With ωB97X-D3(BJ), we obtain for an intermediate of the gas-phase oxidative addition Rh(MeCp) + Si2H6 → Rh(MeCp)(SiH3)2 (triplet, with both the old and the new bonds) a total spin population on the atoms of the first reactant of 1.81.

Calculations on the transition state of the gas-phase oxygen transfer Co(CO)3 + N2O → CoO(CO)3 + N2 (quartet path) with ωB97X-D3(BJ) yield a total spin population on the atoms of the first reactant of 2.00.

Calculations on the HfCl4 + Si(OSiH3)3 → HfCl3 + SiCl(OSiH3)3 transition state (gas phase) (doublet path; second reactant: a molecular model of an E′ centre, which is a threefold Si with an unpaired electron; surface modeled: silica) with ωB97X-D3(BJ) (remark: another of the model's groups binds in the highest saddle, which may lie too low) yield a total spin population on the atoms of the first reactant of 0.55.

With ωB97X-D3(BJ), we obtain for the transition state of the gas-phase ligand exchange Mo(N(CH3)2)4 + BH3 → MoH(N(CH3)2)3 + BH2N(CH3)2 (2-step triplet route, step 2) a total spin population on the atoms of the first reactant of 1.91.

Calculations on the pre-reactive complex of the abstraction TiI4 + SiCl3 → TiI3 + SiCl3I in the gas phase (S = 1/2) with ωB97X-D3(BJ) yield a total spin population on the atoms of the first reactant of 0.61.

With ωB97X-D3(BJ), we obtain for the product complex of the gas-phase oxygen transfer RhCl(CO) + N2O → RhOCl(CO) + N2 (in the S = 1 spin state) a total spin population on the atoms of the first reactant of 0.97.

With ωB97X-D3(BJ), we obtain for a ligand-transfer intermediate in the gas-phase reaction CoCl2 + Al(CH3)3 → Co(CH3)Cl + Al(CH3)2Cl (quartet, with both the old and the new bonds) a total spin population on the atoms of the first reactant of 2.82.

Calculations on the reactant-side complex (gas-phase ligand exchange, MoBr4 + AlH(CH3)2 → MoHBr3 + Al(CH3)2Br) (in the S = 1 spin state) with ωB97X-D3(BJ) yield a total spin population on the atoms of the first reactant of 1.93.

Calculations on the reactant complex of the gas-phase reaction CoCp(CO) + B(OH)(OSiH3)2 → CoH(OB(OSiH3)2)Cp(CO) (triplet; second reactant: a molecular model of boron's hydroxyl; surface modeled: silica) with ωB97X-D3(BJ) yield a total spin population on the atoms of the first reactant of 1.91.

With ωB97X-D3(BJ), we obtain for the transition state of the gas-phase silylation Ni(tmeda)Cl2 + Si2H6 → Ni(tmeda)(SiH3)Cl + SiH3Cl (triplet path; tmeda: tetramethylethylenediamine) a total spin population on the atoms of the first reactant of 1.77.

With ωB97X-D3(BJ), we obtain for the reactant complex of the gas-phase oxygen transfer Ir(EtCp) + N2O → IrO(EtCp) + N2 (in the S = 1 spin state) a total spin population on the atoms of the first reactant of 0.97.

With ωB97X-D3(BJ), we obtain for the reactant complex of the gas-phase abstraction Hf(N(CH3)2)4 + H → Hf(CH3NCH2)(N(CH3)2)3 + H2 (S = 1/2) a total spin population on the atoms of the first reactant of 0.76.

With ωB97X-D3(BJ), we obtain for the exit-channel complex of the gas-phase PtF6 + Al(CH3)3 → Pt(CH3)F5 + Al(CH3)2F ligand exchange (in the S = 1 spin state) a total spin population on the atoms of the first reactant of 0.88.

With ωB97X-D3(BJ), we obtain for the reactant complex of the gas-phase abstraction Co(tmeda)Cl2 + SiH3 → Co(tmeda)Cl + SiH3Cl (triplet; tmeda: tetramethylethylenediamine) (remark: spin-contaminated) a total spin population on the atoms of the first reactant of 2.27.

With ωB97X-D3(BJ), we obtain for the HfI4 + Si(NH2)3 → HfI3 + SiI(NH2)3 transition state (gas phase) (doublet path; second reactant: a molecular model of a K centre, which is a threefold Si with an unpaired electron; surface modeled: silicon nitride) (remark: another of the model's groups binds in the highest saddle, which may lie too low) a total spin population on the atoms of the first reactant of 0.75.